## Zr$_{4}$ZnInC$_{2}$ (P$\bar{6}$m2), Au substituting for Zn, 1 in 4
DFT-r2SCAN results
density of electronic states g(E) within roughly 0.4 eV on either side of the Fermi level: 0.521 states/eV per atom

## alpha-MoB2 (P6/mmm), Al substituting for B, 1 in 16
DFT (LDA) results
density of electronic states g(E) within roughly 0.4 eV on either side of the Fermi level: 0.477 states/eV per atom